Computed values

Task: estimate the HSE12s result for a (010)-oriented CaAg3Ga3 surface [P21/m] (6.5 Å thick layer).
Answer: work function Φ 3.84 eV

Task: estimate the HSEsol result for a sheet of HfTaS3Se [Pm] (1 layer) (remark: doubtful).
Answer: work function Φ 5.23 eV